Calculated properties

At the transition-state theory with Eckart tunneling on r2SCAN-D4//ωB97X-D3(BJ) level, the gas-phase ligand exchange RhCl3 + BH3 → RhHCl2 + BH2Cl (remark: not checked against measurements; in ωB97M-V at 300 °C it's limited by collisions, so only an upper bound; a ground state's spin is unsure; part of the path wasn't followed, so the barrier may be higher; needs a change of spin, so may be far slower; overstated, as the saddle lies below the reactants) shows a log10 of the rate constant in cm³ molecule⁻¹ s⁻¹ (100 °C, singlet path, high-pressure limit) of -9.2, a log10 of the rate constant in cm³ molecule⁻¹ s⁻¹ (200 °C, singlet path, high-pressure limit) of -9.2, a log10 of the rate constant in cm³ molecule⁻¹ s⁻¹ (300 °C, singlet path, high-pressure limit) of -9.1 and a log10 of the rate constant in cm³ molecule⁻¹ s⁻¹ (400 °C, singlet path, high-pressure limit) of -9.1.
At the LAK ΔSCF on r2SCAN geometries level, amorphous indium-zinc oxide (1:1 In:Zn) (non-defective cell, melt-quench realization 3) (remark: such values missed their lab check; a learned potential made the glass) shows a change in the mean binding-energy difference O 1s less In 3d (relative to crystalline In2O3) of -0.02 eV and a change in the mean binding-energy difference O 1s less Zn 2p (relative to crystalline ZnO) of -0.52 eV.
At the rev-vdW-DF2//r2SCAN+rVV10 level, the etch step (*Ge)2GeCl2 + H(g) → (*Ge)GeHCl2 + *Ge• (H• breaking the Ge-Ge back bond; once the site has reacted with 1 Cl2) on Si0.5Ge0.5(100)-(2×1), with one Cl on each dimer atom (at a site where one Ge atom starts bonded to Cl at 2.14, Cl at 2.25, Ge at 2.43, Ge at 2.53 Å, 1.22 nm² cell) (remark: not checked against measurements; includes the strain of a crowded layer; one random arrangement of the alloy) shows a reaction energy (from the separated reactants to the product) of -2.21 eV.
According to r2SCAN+rVV10, rock salt AlN with Zn on 8.33% of the cation sites and Ta on 4.17% of the cation sites (stress-free, one quasi-random Al42Zn4Ta2N48 cell) has an effective coordination number of Al of 5.9, a mean bond length of Al of 2.027 Å, an effective coordination number of Ta of 5.9, a mean bond length of Ta of 2.063 Å, an effective coordination number of Zn of 5.9 and a mean bond length of Zn of 2.128 Å.
According to RPBE//rev-vdW-DF2, RuCl* dissociation to Ru* and Cl* on Ru(0001) at a preadsorbed O coverage of 11.8 nm⁻² (1.02 nm² surface supercell) (remark: the layer rearranges into a higher form than its reference, and a lower one may exist; no saddle, and the path may rise further) has an energy of the proposed path's top above the adsorbed reactant of 1.01 eV and an energy of the proposed path's top above the separately adsorbed products of 0.15 eV.
According to CCSD(T)//ωB97X-D3(BJ), the gas-phase dissociative electron attachment e⁻ + ZrCpBr → ZrBr⁻ + Cp (remark: not checked against measurements) has a thermochemical threshold energy at 0 K of 3.89 eV.
At the r2SCAN with spin–orbit coupling + Boltzmann transport with a constant mean free path level, L12 ScIr<sub>3</sub> (Pm-3m, No. 221) (after r2SCAN structural relaxation) (remark: the same calculation in r2SCAN missed its lab check) shows an apparent carrier density from the size of the mean Hall coefficient at 295 K of 11.6 ×10²² cm⁻³ and a Hall mobility at 295 K per nm of mean free path of 0.770 cm²/(V s).
At the BEEF-vdW on rescaled rev-vdW-DF2 geometries level, F in place of one Ti atom 1.0 Å below the Si-terminated C54-TiSi2(111) surface (axes a < b < c, F relaxes off the site) (remark: the same calculation in rev-vdW-DF2 missed its lab check on pure metals; the clean surface is partly reconstructed) shows a substitution energy (F taken from gaseous HF minus ½ H2, Ti returned to solid Ti) of 1.32 eV and a segregation energy (from the like site 4.7 Å deep, negative if this site is favored) of -3.27 eV.
At the B2GP-PLYP-D3(BJ)//ωB97X-D3(BJ) level, the gas-phase dissociative ionization e⁻ + ZnMe(OSiH3) → ZnMe⁺ + SiH3O + 2 e⁻ (remark: not checked against measurements) shows a thermochemical threshold energy at 0 K of 11.99 eV.
At the r2SCAN+rVV10 level, (cyclopentadienyl)tris(dimethylamido)hafnium adsorbed on a full inhibitor layer of butanoic acid (bound by nPrCOOH → C4H7O* + O* + ½ H2; 4.0 per nm²) on bare W(110) (1.48 nm² cell) shows a shortest distance from the molecule's H to an inhibitor's O of 2.35 Å, a height of the precursor's Hf above the undisturbed layer's top heavy atom of 1.1 Å and a net Bader charge of the adsorbed molecule of 0.03 e.
According to RPBE, an O vacancy near the interface of orthorhombic Hf0.5Zr0.5O2(100) on amorphous SiO2 (1.8 Å into the amorphous SiO2 from interface 1, total charge 0, reaction: Si-Si + H2 → Si-H + H-Si) (remark: one path at one site in one model; the products have a lower arrangement; not checked against measurements) has an energy of the final state relative to the neutral site alone and H2 in the gas of 1.14 eV.
According to LAK + Boltzmann transport with a constant mean free path, B1 Pd3 (Pnma, No. 62) (r2SCAN-optimized geometry with lattice parameters c < a < b) (remark: not checked against measurements) has a transverse orbital magnetoresistance Δρ/ρ (averaged over three axes, with field times mean free path at 100 T nm) of 2.7 %, a transverse orbital magnetoresistance Δρ/ρ (averaged over three axes, with field times mean free path at 1000 T nm) of 46 %, a longitudinal orbital magnetoresistance Δρ/ρ (averaged over three axes, with field times mean free path at 100 T nm) of 1.4 % and a longitudinal orbital magnetoresistance Δρ/ρ (averaged over three axes, with field times mean free path at 1000 T nm) of 26 %.